We ran r²SCAN+rVV10 on the reaction MoCl5 → MoCl4* + Cl* at a full inhibitor layer of ethanethiol (bound by EtSH → C2H5S* + ½ H2; 5.0 per nm²), less one molecule per cell, on bare TiN(100) surface (1.78 nm² supercell) (remark: not checked against measurements) and found that its reaction energy to the adsorbed products, relative to the separated reactants is -3.46 eV. We ran HSE06-D3(BJ)//r²SCAN+rVV10 on the reaction O-H* + Ru(PhEt)(Et-chd) → O-Ru(PhEt)(Et-chd·H)* (Ru(PhEt)(Et-chd) = (1-ethyl-1,4-cyclohexadiene)(ethylbenzene)ruthenium) on α-cristobalite SiO2(101) with 4.9 single silanols per nm² (1.63 nm² cell) (remark: not checked against measurements) and found that its reaction energy to the adsorbed products, relative to the separated reactants is -0.47 eV. We ran r²SCAN+rVV10 on the reaction [C6H5N]H* + Hf(NMe2)4 → [C6H5N]Hf(NMe2)3* + HNMe2 (Hf(NMe2)4 = tetrakis(dimethylamido)hafnium) at a full inhibitor layer of aniline (bound by aniline → C6H6N* + ½ H2; 3.9 per nm²), less one molecule per cell, on Mo(110)-(2×1)-O (0.5 ML, threefold hollow sites) (1.82 nm² supercell) (remark: not checked against measurements) and found that its reaction energy to the adsorbed products, relative to the separated reactants is 0.52 eV and its energy of the separated products relative to the separated reactants is 0.85 eV. We ran HSE06-D3(BJ)//r²SCAN+rVV10 on the reaction GeCl4 → GeCl3* + Cl* on amorphous HfO2 with 6.7×10¹⁴ OH/cm² (1.19 nm² supercell) (remark: not checked against measurements; one patch of a glass that a learned potential made) and found that its reaction energy to the adsorbed products, relative to the separated reactants is -1.62 eV. We ran rev-vdW-DF2//r²SCAN+rVV10 on the reaction [C8H17S]* + HfCl4 → Cl* + [C8H17S]HfCl3* at a full inhibitor layer of 1-octanethiol (bound by OctSH → C8H17S* + ½ H2; 6.1 per nm²), less one molecule per cell, on bare W(110) (1.48 nm² cell) (remark: not checked against measurements) and found that its reaction energy to the adsorbed products, relative to the separated reactants is 0.18 eV and its energy of the separated products relative to the separated reactants is 2.37 eV. When the reaction [C6H5FN]* + Ru(tmm)(CO)3 → [C6H5FN]Ru(tmm)(CO)2* + CO (Ru(tmm)(CO)3 = tricarbonyl(trimethylenemethane)ruthenium) at a full inhibitor layer of FC6H4NH2 (bound by FC6H4NH2 → C6H5NF* + ½ H2; 2.5 per nm²) on bare Ru(0001) (1.57 nm² cell) is calculated with r²SCAN+rVV10 (remark: not checked against measurements), the reaction energy to the adsorbed products, relative to the separated reactants is -1.32 eV and the energy of the separated products relative to the separated reactants is 0.68 eV. We ran optB88-vdW//r²SCAN+rVV10 on the reaction O-H* + Hf(NMe2)4 → O-Hf(NMe2)3* + HNMe2 (Hf(NMe2)4 = tetrakis(dimethylamido)hafnium) at a full inhibitor layer of butylphosphonic acid (bound by BuPO3H2 + OH* → PC4H10O3* + H2O; 3.4 per nm²), less one molecule per cell, on amorphous MoO3 with 4.1 OH per nm² (a model of molybdenum's native oxide) (1.46 nm² cell) (remark: not checked against measurements; a structure isn't fully relaxed; its electronic state is in doubt; one patch of a glass that a learned potential made; the reference layer relaxed to a lower form) and found that its reaction energy to the adsorbed products, relative to the separated reactants is -2.23 eV and its energy of the separated products relative to the separated reactants is -2.02 eV. When the reaction O-H* + WOCl4 → O-WOCl3* + HCl at a full inhibitor layer of aniline (bound by aniline + OH* → C6H6N* + H2O; 4.5 per nm²), less one molecule per cell, on amorphous Al2O3 with 7.2 OH per nm² (1.11 nm² cell) is calculated with HSE06-D3(BJ)//r²SCAN+rVV10 (remark: not checked against measurements; one patch of a glass that a learned potential made; the slab has a lower form), the energy of the separated products relative to the separated reactants is 0.88 eV. When the reaction RuO4 → RuO3* + O* at a full inhibitor layer of 1-octanethiol (bound by OctSH → C8H17S* + ½ H2; 6.1 per nm²), less one molecule per cell, on clean Cu(111) surface (1.48 nm² supercell) is calculated with optB88-vdW//r²SCAN+rVV10 (remark: not checked against measurements), the reaction energy to the adsorbed products, relative to the separated reactants is -2.00 eV.